[r2SCAN+rVV10] a-SiO2 with a surface OH coverage of 4.1 per nm², full inhibitor layer of 1-hexene (bound by BuCHCH2 + H* → C6H13*), supercell area 1.45 nm², surface density 3.4 molecules per nm² (remark: one patch of a glass that a learned potential made; the slab has a lower form; this layer may not form): highest occupied level of the slab relative to vacuum = -6.47 eV, lowest unoccupied level of the slab relative to vacuum = -0.82 eV
[r2SCAN+rVV10] Si(100)-(2×1), with one NH2 and one H on each dimer, and every NH2 on the same side of the row, reaction N-H* + AlMe2(OiPr) → N-AlMe(OiPr)* + CH4 (first ligand exchange), 1.18 nm² cell (remark: its k-points omit Γ, so the gap may be too wide): energy of the slab's highest occupied state with respect to vacuum prior to reaction = -4.54 eV, E_LUMO of the slab vs. vacuum (before the step) = -3.02 eV, vacuum-referenced highest occupied level of the reacted slab once any volatile product has desorbed = -4.13 eV